{"compound": "Pd2CuAl4", "space_group": "No. 123", "system": "substitutional Ge on the Al site, site fraction 1/16", "method": "r2SCAN meta-GGA", "electronic DOS in a window of about ±0.4 eV centered on the Fermi energy [states/eV per atom]": 0.275}
{"compound": "ZrTiSn", "space_group": "P-62m", "method": "GGA-PBEsol", "average volume per atom [A^3/atom]": 20.3}
{"compound": "TaNb2Mo3Co15Pt3", "space_group": "P1", "method": "PET-OMat-S (machine-learned potential)", "K_0 [GPa]": 228}
{"compound": "PbSn5Se6", "space_group": "No. 12", "method": "r2SCAN meta-GGA", "average volume per atom [A^3/atom]": 27.6}
{"compound": "Mn2CrGeN", "space_group": "No. 140", "method": "r2SCAN meta-GGA", "total magnetic moment per atom [μB per atom]": 1.62}
{"compound": "Lu8C3N", "space_group": "No. 166", "method": "HSE06 hybrid DFT", "average volume per atom [A^3/atom]": 20.4}
{"compound": "Fe7Co2(10-10) surface", "space_group": "No. 164", "system": "13.7 Å thick film", "method": "GGA-PBEsol", "calculated band gap [eV]": 0.00}
{"compound": "MgSnSi2O6", "space_group": "R3", "system": "sheet, 1 layer", "method": "r2SCAN+rVV10", "remark": "doubtful: it includes the strain energy of another functional's geometry", "ΔH_f [eV atom⁻¹]": -2.56}
{"compound": "Zr2PdSe6(100) surface", "space_group": "No. 12", "system": "9.9 Å thick film", "method": "HSE06 hybrid DFT", "remark": "doubtful: this k-mesh is coarse for a metal", "electron affinity [eV]": 4.96}
{"compound": "CuAsTe3(010) surface", "space_group": "No. 36", "system": "9.3 Å thick film", "method": "optPBE-vdW", "remark": "doubtful", "work function φ [eV]": 4.53}
{"compound": "As3Te4", "space_group": "No. 12", "method": "r2SCAN+D3(BJ)", "electronic DOS in a window of about ±0.4 eV centered on the Fermi energy [states/eV per atom]": 0.270}
{"compound": "Mg7Zn2Al2", "space_group": "No. 12", "method": "HSE06 hybrid DFT", "electronic DOS in a window of about ±0.4 eV centered on the Fermi energy [states/eV per atom]": 0.301}
{"compound": "Ti4C2PSe", "space_group": "No. 187", "system": "neutral Ti vacancy (site 1 of 2), supercell size: 32 atoms, reference: pure elements", "method": "r2SCAN meta-GGA", "formation enthalpy [eV]": 4.38}
{"compound": "Ti5In(100) surface", "space_group": "No. 65", "system": "8.2 Å thick film", "method": "PET-MAD-S 1.6 (machine-learned potential)", "surface energy σ [J/m2]": 1.89}
{"compound": "Mg4PdBi", "space_group": "No. 15", "method": "TM", "remark": "doubtful: it includes the strain energy of another functional's geometry", "ΔH_f [eV atom⁻¹]": -0.28}
{"compound": "NaSr3Sb2H(010) surface", "space_group": "No. 71", "system": "12.2 Å thick film", "method": "r2SCAN meta-GGA", "E_vac − E_VBM [eV]": 2.50}
{"compound": "ZrInAl2", "space_group": "I-4m2", "method": "OFR2", "electronic DOS in a window of about ±0.2 eV centered on the Fermi energy [states/eV per atom]": 0.327, "average electron speed at the Fermi level [10⁵ m/s]": 6.381}
{"compound": "ZnInPS", "space_group": "R3m", "system": "Ga substituting for Zn, 1 in 7", "method": "r2SCAN50", "remark": "doubtful", "calculated maximum bandgap in the neighbourhood of the Fermi energy [eV]": 2.499}
{"compound": "Ca2Hf3O8(100) surface", "space_group": "No. 12", "system": "15.7 Å thick film", "method": "r2SCAN meta-GGA", "remark": "doubtful: two programs disagree under PBEsol", "electron affinity [eV]": 0.38}
{"compound": "RbLuO2", "space_group": "No. 194", "method": "r2SCAN meta-GGA", "calculated band gap [eV]": 4.03}
{"compound": "MgIn8", "system": "(001)-oriented film, thickness ~10 Å, Ga replacing the outermost In atoms", "method": "r2SCAN meta-GGA", "remark": "doubtful", "electronic DOS in a window of about ±0.2 eV centered on the Fermi energy [states/eV per atom]": 0.271}
{"compound": "TiFeO4", "space_group": "I-4m2", "system": "Os substituting for Fe, 1 in 5", "method": "r2SCAN+rVV10", "remark": "doubtful", "electronic DOS in a window of about ±0.4 eV centered on the Fermi energy [states/eV per atom]": 0.193, "spin polarization around the Fermi energy [%]": -7.40, "total magnetic moment per cell [Bohr magnetons]": 15.97, "largest atomic spin magnetic moment [Bohr magnetons]": 3.642}
{"compound": "Rh6Al2B(111) surface", "space_group": "No. 225", "system": "13.5 Å thick film", "method": "r2SCAN meta-GGA", "surface energy σ [J/m2]": 2.00}
{"compound": "Y2Cu2Ga(010) surface", "space_group": "No. 15", "system": "5.4 Å thick film", "method": "r2SCAN+SOC", "electronic DOS in a window of about ±0.2 eV centered on the Fermi energy [states/eV per atom]": 0.889}
{"compound": "Zr4Ni7Ge6", "space_group": "No. 229", "system": "substitutional Ga on the Ge site, site fraction 1/12", "method": "HSE12s", "electronic DOS in a window of about ±0.4 eV centered on the Fermi energy [states/eV per atom]": 0.608}
{"compound": "Sc4Si3GeO14", "space_group": "No. 1", "method": "r2SCAN meta-GGA", "average volume per atom [A^3/atom]": 11.7}
{"compound": "Cr23C6", "space_group": "No. 225", "system": "substitutional vanadium on the Cr site (12-fold site), site fraction 1/23", "method": "MS0", "electronic DOS in a window of about ±0.4 eV centered on the Fermi energy [states/eV per atom]": 0.718}
{"compound": "Fe5Sn7", "space_group": "No. 107", "method": "rMS-RPBEl", "electronic DOS in a window of about ±0.4 eV centered on the Fermi energy [states/eV per atom]": 0.614, "spin polarization around the Fermi energy [%]": -18.55, "largest atomic spin magnetic moment [Bohr magnetons]": 2.447}
{"compound": "Co2Pt3Ni(0001) surface", "space_group": "No. 164", "system": "6.4 Å thick film", "method": "EAM (force field)", "surface energy σ [J/m2]": 2.58}
{"compound": "In3AlP2Sb2", "space_group": "No. 38", "system": "neutral P antisite on the Sb site (next to 4 In), simulation box of 32 atoms", "method": "AM05", "calculated energy separation between the highest filled and lowest empty states [eV]": 0.071}
{"compound": "InVSe2", "space_group": "No. 187", "system": "substitutional Zn on the In site, site fraction 1/9", "method": "GGA-PBEsol", "ΔE_sub [eV]": 0.61}
{"compound": "RbReO4", "space_group": "I41/a", "system": "(001) surface, 13.0 Å film", "method": "N12-SX", "electron affinity [eV]": 2.70}